Simulation summary

With LDA, we obtain for the (100) face of ZrNiSi2 (zirconium nickel silicide) (space group Pmn21) (7.7 Å slab) an average DOS within approximately ±0.2 eV of the Fermi level of 0.338 states/eV per atom.

Calculations on a sheet of PtPI (space group P3m1) (4 ML) with LDA yield an average DOS within approximately ±0.2 eV of the Fermi level of 0.375 states/eV per atom.

Calculations on the eta-AuSn4 (001) surface (space group Ccce) (10.0 Å slab) with rev-vdW-DF2 yield an average DOS within approximately ±0.2 eV of the Fermi level of 0.454 states/eV per atom.

With rev-vdW-DF2, we obtain for the ordered Ta0.5Nb0.5N (100) surface (space group Imm2) (7.4 Å slab) an average DOS within approximately ±0.2 eV of the Fermi level of 0.522 states/eV per atom.

With GGA-PBEsol, we obtain for the (110) surface of TiMg (space group Pm-3m) (9.4 Å film) an average DOS within approximately ±0.2 eV of the Fermi level of 1.385 states/eV per atom.

With LDA, we obtain for the orthorhombic palladium monosilicide (001) surface (6.1 Å slab) an average DOS within approximately ±0.2 eV of the Fermi level of 0.460 states/eV per atom.

With AM05, we obtain for K (space group Im-3m) an average DOS within approximately ±0.2 eV of the Fermi level of 0.748 states/eV per atom and a mean Fermi velocity ⟨vF⟩ of 8.344 10⁵ m/s.

With GGA-PBEsol, we obtain for the (11-20) face of MnCo intermetallic (space group P-6m2) (6.1 Å slab) (remark: doubtful) an average DOS within approximately ±0.2 eV of the Fermi level of 1.972 states/eV per atom.

With SCC-DFTB (tight binding), we obtain for the fcc silver (111) surface (4.7 Å slab) an average DOS within approximately ±0.2 eV of the Fermi level of 0.346 states/eV per atom.

Calculations on the (110) face of IrNiSi2 (iridium nickel silicide) (space group Pmm2) (4.5 Å slab) with RPBE yield an average DOS within approximately ±0.2 eV of the Fermi level of 0.546 states/eV per atom.

With GGA-PBE, we obtain for the B31 nickel monosilicide (001) surface (11.2 Å slab) an average DOS within approximately ±0.2 eV of the Fermi level of 0.403 states/eV per atom.

With r2SCAN+SOC, we obtain for TiTaAlC (space group P-3m1) an average DOS within approximately ±0.2 eV of the Fermi level of 0.264 states/eV per atom.

With WC, we obtain for the AuCu3-type LuGa3 (111) surface (7.2 Å slab) (remark: doubtful) an average DOS within approximately ±0.2 eV of the Fermi level of 0.519 states/eV per atom.

With GGA-PBE, we obtain for the (100) surface of orthorhombic NiGe (space group Pnma) (5.3 Å film) an average DOS within approximately ±0.2 eV of the Fermi level of 0.628 states/eV per atom.

With r²SCAN, we obtain for the Sr-122 (101) surface (space group I4/mmm) (11.3 Å slab) (remark: doubtful) an average DOS within approximately ±0.2 eV of the Fermi level of 0.890 states/eV per atom.

With GGA-PBEsol, we obtain for a (100) film of LaNi2Si2 (lanthanum nickel silicide) (thickness t ≈ 8 Å (ordered-cell indices), Sr substitution at the outermost La sites) (remark: doubtful) an average DOS within approximately ±0.2 eV of the Fermi level of 0.579 states/eV per atom.